Bi2CoMnO6 [P21/c] by r2SCAN+U → total magnetic moment per atom 0.6 Bohr magnetons per atom
CdBe3Te4 [I-42m], start: r²SCAN by G₀W₀@r2SCAN → lowest direct QP gap from one-shot GW starting from r2SCAN 3.26 eV, r2SCAN-based G0W0 direct–fundamental gap difference 0.04 eV
PtSe [P4_2/m] by r2SCAN → E_f -0.4 eV/atom
TmGeO [P-3m1] by r2SCAN (remark: 4f moments left out) → total magnetic moment per atom 0.0 Bohr magnetons per atom
Cu2Ta4O11 [C2/c], (11-1) surface by r2SCAN+U → surface energy σ 1.2 J/m^2
Tl2PdAs4Se6S2 [C2/m] by r2SCAN+rVV10 → crystallographic density D_x 5.65 g/cm³, ΔE vs. competing phases 31 meV/atom, cohesive energy (E_coh) 3.16 eV/atom
half-Heusler HfRhBi by r2SCAN+rVV10 → atomic volume 21 Å3/atom
AgTe3 [Im-3m], (321) face by r2SCAN+rVV10 → surface energy σ 0.4 J/m^2
ScSnSbO6 [Cmmm] by r2SCAN → modulus of rigidity 98 GPa, tensile modulus 251 GPa
WMoO6 [P2_1/c] by HSE06 → calculated energy band gap 2.9 eV
SrThV2O8 [I-4] by r2SCAN+U → calculated minimum vertical gap between the valence and conduction bands 3.43 eV
AlTe [P-3m1], carriers: electrons by a thermal average over PBEsol's bands (fitted to HSE06's) → electron conductivity effective mass (HSE06) 0.413 mₑ
CsMnGaF7 [C2] by r2SCANh → total magnetic moment per atom 0.4 Bohr magnetons per atom
Ti3B4N [R-3m] by r2SCAN → mean linear thermal expansion coefficient at room temperature within the full quasi-harmonic approximation (r2SCAN) 6.1 ppm/°C, proportion of the positive part of the thermal expansion coefficient α at room temperature cancelled by phonons with Grüneisen parameter γ < 0, from the r2SCAN functional 0.00 %, minimum eigenvalue of the thermal expansion tensor at room temperature calculated with r2SCAN 5.4 ppm/°C, maximum coefficient of linear thermal expansion in any direction at room temperature (r2SCAN) 7.1 ppm/°C
PbTe [P6_3/mmc] by r2SCAN → modulus of rigidity 24 GPa, tensile modulus 60 GPa; vs measured: PbTe (Fm-3m): shear modulus = 21.1 GPa (300 K, from measured sound speeds, ultrasonic pulse-echo), Young's modulus = 58 GPa
ZrPo2Te3 [Cmcm] by optB88-vdW → atomic volume 36 Å3/atom